- tetragonal Ba2FeNbO6 in P4/mmm, tetragonal: DFT (PBEsol) (remark: not the ground state) net moment 0.42 μB per atom